DFT results

According to r2SCAN+SOC, orthorhombic Rh$_5$Nb in Cmmm, #65 has a density of states within about 0.2 eV of the Fermi level of 0.761 states/eV per atom. At the DFT (r2SCAN) level, Li2SiO3 in Cc shows a density of 2.550 g/cm³, a mean distance to the nearest neighbour of 1.713 Å, a lattice constant a of 5.194 Å, a lattice constant b of 9.374 Å, a lattice constant c of 4.983 Å and a β of the conventional cell of 105.0 °. Experiment gives Li2SiO3 (Cmc21) a density of 2.52 g/cm³ (298 K). At the hybrid DFT (HSE06) level, TiPtSi in F-43m shows a computed smallest direct gap of 2.669 eV. According to DFT (r2SCAN), hexagonal Nb$_2$BAs in P6$_3$/mmc, #194 has a resistivity from phonons at 300 K (in the basal plane) of 45.19 μΩ cm, a resistivity from phonons at 300 K (along c) of 20.18 μΩ cm, an electron-phonon coupling constant λ of 0.336 and an electrons' mean free path at 300 K of 8.371 nm.